DFT results

The reaction [C4H9S]* + Ta(NtBu)(NMe2)3 → NMe2* + [C4H9S]Ta(NtBu)(NMe2)2* (Ta(NtBu)(NMe2)3 = (tert-butylimido)tris(dimethylamido)tantalum) at a full inhibitor layer of butanethiol (bound by BuSH → C4H9S* + ½ H2; 6.1 per nm²), less one molecule per cell, on clean (111) facet of Cu (surface cell area 1.48 nm², p = 10 Pa) was studied in transition-state theory on r2SCAN+rVV10 (remark: not checked against measurements; a higher saddle may lie on the way; a surface atom is drawn up, over an unknown barrier; an inhibitor lifts off the surface, over an unknown barrier; an unconfirmed saddle; includes a rearrangement of the surface; the top may be a constrained point on the way into the layer; with estimated vibrations), where its log₁₀ of the Arrhenius prefactor for the surface reaction starting from the adsorbed state, in s⁻¹, at 250 °C equals 10.5 and its log10(k/s⁻¹) from the adsorbed state at 250 °C equals -16.2.
Within transition-state theory on r2SCAN+rVV10, the reaction C2H3O2* → C2H3O* + O* at a full inhibitor layer of acetic acid (bound by AcOH + OH* → C2H3O2* + H2O; 3.8 per nm²) on Ru(0001) surface covered by disordered RuO2 with 3.8 OH/nm² (Ru native-oxide model) (in-plane cell area 1.57 nm²) (remark: this method missed its lab check on layers' densities and losses; a lower path may exist; one patch of a glass that a learned potential made; with estimated vibrations) is found to have a log₁₀(A_f/s⁻¹) at 250 °C of 13.6 and a lg(k_forward/s⁻¹) at 250 °C of -6.4.